{"compound": "N2H4(ads) on clean Al(111)", "system": "molecular adsorption, coverage 0.91 nm⁻²", "method": "vdW-DF2", "shortest bond from adsorbate N to surface Al [Å]": 2.16}